DFT results

HSE06 run on hexagonal gallium nitride, N_i–Sc_Ga complex, charge +1, spin 1, about Cs symmetry, nucleus: Ga with 4 N at 1.95 to 1.96 Å, 3.62 Å from the atom with the most spin (remark: the isotropic part lacks core polarization) finished: ⁶⁹Ga A-tensor eigenvalue of least magnitude = -4.95 MHz, intermediate-magnitude principal value of the ⁶⁹Ga hyperfine tensor = -6.26 MHz, gallium-69 hyperfine parameter along the principal axis of strongest coupling = -6.28 MHz